| Crystal | System | Method | Remark | Lower end of the Cu–Cu bond-length range [Å] | Longest Cu–Cu bond [Å] | d(Cu–I_ads) [Å] |
|---|---|---|---|---|---|---|
| adsorbate-free Cu (111) facet | surface Cu atom (bonded to 9 Cu, and to I of the adsorbate; level with the adsorbate-free surface's top heavy atom; one of 8 alike) beside reacted InI3 (split into In (on Cu) and 3 × I (on Cu)), 1.14 nm⁻² coverage | r2SCAN+rVV10 | other products may be lower | 2.48 | 2.56 | 2.70 |